Simulation summary

Sc5Ti10N18 (C2/m) | r2SCAN meta-GGA | formation energy: -1.82 eV/atom
AuAlWO₆ (P2₁/m, #11), no spin | r2SCAN meta-GGA | formation energy: -1.91 eV/atom
ZrAs₂O₅ (C2/c, #15) | r2SCAN+rVV10 | formation energy: -2.13 eV/atom
SrMn₃S₄ (P3₁21, #152) | r2SCAN meta-GGA | formation energy: -1.40 eV/atom
V₂OS₃ (C2/m, #12) | r2SCAN+rVV10 | formation energy: -1.41 eV/atom
MoBO₃ (R3̄c, #167) | r2SCAN+U | formation energy: -2.38 eV/atom
ZnGaAsS (R3m, #160) | HSE06 hybrid DFT | formation energy: -0.67 eV/atom
ZnSnSe₂ (P3m1, #156) | r2SCAN+rVV10 | formation energy: -0.56 eV/atom
Y₇B₃ (P6₃mc, #186) | r2SCAN meta-GGA | formation energy: -0.11 eV/atom
Ge₂Se₅ (C2/c, #15) | r2SCAN+rVV10 | formation energy: -0.22 eV/atom
CeOsIr (Imma, #74) | r2SCAN meta-GGA | formation energy: -0.53 eV/atom
ScCrO₄ (I4₁/amd, #141) | r2SCAN+U | formation energy: -2.65 eV/atom
WMoFe2 (R3m) | r2SCAN meta-GGA | formation energy: 0.13 eV/atom
CuNb2Te4 (Pm) | r2SCAN meta-GGA | formation energy: -0.45 eV/atom
MoPd₅Te (P4/mmm, #123) | r2SCAN meta-GGA | formation energy: -0.06 eV/atom
Fe₂PdAg (P4/nmm, #129) | r2SCAN meta-GGA | formation energy: -0.07 eV/atom